Compound	Symmetry	Theory	Electron effective mass along a [m₀]	m_e* along c [m₀]
FrCeZnSe3	Cmcm	r²SCAN+rVV10	6.4	18